Computed values

Compound  Space group  System  Theory  Remark  Result  experimental value
PtIrGeSi  #31  (100) face, d_slab = 3.6 Å  DFT-PBE  -  density of states within about 0.2 eV of the Fermi energy 0.446 states/eV per atom  -
TiN (titanium mononitride)  -  (001) face, d_slab = 10.5 Å  DFT-PBEsol  -  density of states within about 0.2 eV of the Fermi energy 0.414 states/eV per atom  -
Pd (palladium)  -  (111) face, d_slab = 11.2 Å  RPBE  -  density of states within about 0.2 eV of the Fermi energy 2.192 states/eV per atom  -
HfNbCN  #160  (11-20) face, d_slab = 8.0 Å  DFT-PBE  doubtful  density of states within about 0.2 eV of the Fermi energy 0.430 states/eV per atom  -
NbV  Cmmm  -  DFT-PBEsol  -  density of states within about 0.2 eV of the Fermi energy 1.584 states/eV per atom; Fermi velocity averaged over the Fermi surface 4.023 10⁵ m/s  -
AuCuAl2  P21/m  (100) surface, 6.2 Å film  DFT-PBEsol  -  density of states within about 0.2 eV of the Fermi energy 0.331 states/eV per atom  -
TaW3Mo  Fmm2  (010) surface, 4.5 Å film  DFT-r2SCAN  doubtful  density of states within about 0.2 eV of the Fermi energy 1.127 states/eV per atom  -
TaTiSi2  #166  -  DFT-PBEsol  -  density of states within about 0.2 eV of the Fermi energy 0.604 states/eV per atom; Fermi velocity averaged over the Fermi surface 4.055 10⁵ m/s  -
HfVS4  #10  freestanding sheet, 2-layer slab  DFT-PBE  -  density of states within about 0.2 eV of the Fermi energy 0.424 states/eV per atom; spin polarization near EF 93.86 %; max. atomic spin moment ms 1.297 μ_B  -
alpha-ditantalum carbide  -  (10-10) face, d_slab = 5.4 Å  DFT-PBEsol  -  density of states within about 0.2 eV of the Fermi energy 0.968 states/eV per atom  -
C14 HfAl2  -  (10-10) face, d_slab = 13.5 Å  DFT (LDA)  -  density of states within about 0.2 eV of the Fermi energy 0.463 states/eV per atom  -
NbW2Mo2  #42  -  AM05  -  density of states within about 0.2 eV of the Fermi energy 0.471 states/eV per atom  -
rhombohedral Sb  R-3m  (10-11) surface, 7.2 Å film  optB86b-vdW  -  density of states within about 0.2 eV of the Fermi energy 0.166 states/eV per atom  -
epsilon-Ag3Sn  #59  (100) face, d_slab = 4.8 Å  DFT-PBE  -  density of states within about 0.2 eV of the Fermi energy 0.469 states/eV per atom  -
CoCu  #187  (11-20) face, d_slab = 7.4 Å  PW91  -  density of states within about 0.2 eV of the Fermi energy 1.054 states/eV per atom; max. atomic spin moment ms 1.779 μ_B  -
PtNiAl2  #4  (100) face, d_slab = 9.5 Å  r2SCAN+rVV10  -  density of states within about 0.2 eV of the Fermi energy 0.361 states/eV per atom  -
AgCuZn3  #156  (11-20) face, d_slab = 8.5 Å  DFT-PBE  doubtful  density of states within about 0.2 eV of the Fermi energy 0.359 states/eV per atom  -
ZrTiSn2Se8  P2/m  sheet, 2 layers  DFT-PBE  -  density of states within about 0.2 eV of the Fermi energy 0.241 states/eV per atom  -
Fe3Co  #65  (010) face, d_slab = 4.0 Å  DFT-PBEsol  -  density of states within about 0.2 eV of the Fermi energy 1.012 states/eV per atom; spin polarization near EF -44.18 %; max. atomic spin moment ms 2.619 μ_B  -
MoP4 (molybdenum tetraphosphide)  #15  (001) face, d_slab = 10.8 Å  DFT-PBEsol  -  density of states within about 0.2 eV of the Fermi energy 0.297 states/eV per atom  -
MnZn  #221  -  WC  not the ground state  density of states within about 0.2 eV of the Fermi energy 0.543 states/eV per atom; Fermi velocity averaged over the Fermi surface 3.029 10⁵ m/s; spin polarization near EF -26.80 %; max. atomic spin moment ms 2.864 μ_B  Mn0.50Zn0.50 (alloy, β1, CsCl type, Pm-3m): ordered moment = 3.4 μB (for Mn, canted, total Mn moment, neutron diffraction)
Co (cobalt metal)  -  (111)-oriented film, thickness ~14 Å, Rh replacing the outermost Co atoms  LDA (VWN)  -  density of states within about 0.2 eV of the Fermi energy 1.351 states/eV per atom; spin polarization near EF -39.09 %; max. atomic spin moment ms 1.791 μ_B  -
ordered Hf0.5Zr0.5SeTe  #12  -  PBE+D3(BJ)  -  density of states within about 0.2 eV of the Fermi energy 0.194 states/eV per atom  -
TaAg  P4/nmm  (001) surface, 6.0 Å film  WC  -  density of states within about 0.2 eV of the Fermi energy 2.106 states/eV per atom  -